Simulation summary

- W2C in Pbcn: PBEsol+SOC ħω_ph at 50% of cumulative ρ(77 K) 14 meV
- Cu2Sb in P4/nmm: r2SCAN meta-GGA ħω_ph at 50% of cumulative ρ(77 K) 11 meV
- C₂Ta₃ in R3̄m: PBEsol+SOC ħω_ph at 50% of cumulative ρ(77 K) 18 meV
- BaZn₂ in C2/c: r2SCAN meta-GGA ħω_ph at 50% of cumulative ρ(77 K) 5.8 meV
- Ta₂Te₃ in C2/m: r2SCAN meta-GGA ħω_ph at 50% of cumulative ρ(77 K) 8.3 meV
- InLa₂Zn₇ in P4̄m2: r2SCAN meta-GGA ħω_ph at 50% of cumulative ρ(77 K) 9.5 meV
- GaHf₂ in I4/mcm: r2SCAN meta-GGA ħω_ph at 50% of cumulative ρ(77 K) 12 meV
- Ni₄ScSn in F4̄3m: PBEsol+SOC ħω_ph at 50% of cumulative ρ(77 K) 9.9 meV
- Y3HfN4 in Cmmm: r2SCAN meta-GGA ħω_ph at 50% of cumulative ρ(77 K) 17 meV
- Al₃LaPd₂ in P6/mmm: r2SCAN meta-GGA ħω_ph at 50% of cumulative ρ(77 K) 12 meV
- MgZn2-type Re₂Sc: r2SCAN meta-GGA ħω_ph at 50% of cumulative ρ(77 K) 16 meV
- GaSe₄Y₅ in I4/m: r2SCAN meta-GGA ħω_ph at 50% of cumulative ρ(77 K) 15 meV
- HoIrSn in P6̄2m: r2SCAN meta-GGA ħω_ph at 50% of cumulative ρ(77 K) 9.5 meV
- Ni2TiAl in Fm-3m: r2SCAN meta-GGA ħω_ph at 50% of cumulative ρ(77 K) 12 meV
- MoNbW₆ in P4/mmm: PBEsol+SOC ħω_ph at 50% of cumulative ρ(77 K) 20 meV
- Er2Rh3Si in R-3m: r2SCAN meta-GGA ħω_ph at 50% of cumulative ρ(77 K) 11 meV
- Bi₂CoHf₆ in P6̄2m: r2SCAN meta-GGA ħω_ph at 50% of cumulative ρ(77 K) 6.7 meV
- BaPtSi in P2₁3: PBEsol+SOC ħω_ph at 50% of cumulative ρ(77 K) 9.7 meV
- La₃Pd₄Si₄ in Immm: r2SCAN meta-GGA ħω_ph at 50% of cumulative ρ(77 K) 11 meV
- Al₃Si₂Y₂ in C2/m: r2SCAN meta-GGA ħω_ph at 50% of cumulative ρ(77 K) 18 meV
- Hf in P6/mmm: r2SCAN meta-GGA ħω_ph at 50% of cumulative ρ(77 K) 11 meV
- Ti2SnC MAX phase in P63/mmc: PBEsol+SOC ħω_ph at 50% of cumulative ρ(77 K) 17 meV
- rocksalt BiSc: PBEsol+SOC ħω_ph at 50% of cumulative ρ(77 K) 8.6 meV
- shandite-type Ni₃S₂Sn₂ in R3̄m: PBEsol+SOC ħω_ph at 50% of cumulative ρ(77 K) 13 meV
- Ga₃Ti₂Zn in Cmmm: r2SCAN meta-GGA ħω_ph at 50% of cumulative ρ(77 K) 19 meV
- B₃Ru₂ in P6₃/mmc: r2SCAN meta-GGA ħω_ph at 50% of cumulative ρ(77 K) 25 meV
- L12 InPt₃ in Pm3̄m: PBEsol+SOC ħω_ph at 50% of cumulative ρ(77 K) 11 meV
- TaV₂ Laves phase in Fd3̄m: r2SCAN meta-GGA ħω_ph at 50% of cumulative ρ(77 K) 16 meV
- B₁₃C₂ in R3̄m: r2SCAN meta-GGA ħω_ph at 50% of cumulative ρ(77 K) 28 meV
- C40 Si₂Ta in P6₄22: r2SCAN meta-GGA ħω_ph at 50% of cumulative ρ(77 K) 16 meV
- GaNi₂Y₂ in Immm: r2SCAN meta-GGA ħω_ph at 50% of cumulative ρ(77 K) 14 meV
- Ag₂GeLi in Fm3̄m: r2SCAN meta-GGA ħω_ph at 50% of cumulative ρ(77 K) 6.9 meV